Simulation summary

Q: What does r2SCAN+D4 give for Ag2Al3 (P-3m1, trigonal) (-4.5% axial strain in the [0001] direction)?
A: The DOS within ~0.2 eV of E_F is 0.281 states/eV per atom.

Task: estimate the PBEsol result for Cu2S (I41/amd) (+0.75% biaxial strain in the (001) plane).
Answer: DOS within ~0.2 eV of E_F 0.068 states/eV per atom, strain energy per atom 0.356 meV per atom and ⟨σ_∥⟩ (tension positive) 0.550 GPa

Q: What does r2SCAN give for Ta2ZrMoC2 (P3m1, trigonal)?
A: The DOS within ~0.2 eV of E_F is 0.551 states/eV per atom.

Q: What does MS2 give for SrPd2As2 (P4/nmm) (remark: doubtful)?
A: The DOS within ~0.2 eV of E_F is 0.489 states/eV per atom.

Q: What does LAK give for RuNi6Al (P4/mmm, tetragonal) (+1.6% axial strain in the [110] direction)?
A: The DOS within ~0.2 eV of E_F is 0.468 states/eV per atom, the spin polarization ratio near the Fermi energy is -42.91 % and the highest spin moment of any atom is 1.868 μB.

Task: estimate the revTPSS result for ZnSbBiSe (P4/nmm, tetragonal) (external pressure of 3 GPa).
Answer: DOS within ~0.2 eV of E_F 0.250 states/eV per atom

Task: estimate the PBE result for ZrCrN2 (P-6m2, hexagonal) (remark: not the ground state).
Answer: DOS within ~0.2 eV of E_F 0.429 states/eV per atom, mean magnitude of the group velocity on the Fermi surface 4.172 10⁵ m/s, spin polarization ratio near the Fermi energy 20.99 % and highest spin moment of any atom 2.842 μB

Task: estimate the r2SCAN result for WCrO6 (Pmm2) (on the lattice of WMoO6) (remark: doubtful).
Answer: DOS within ~0.2 eV of E_F 0.187 states/eV per atom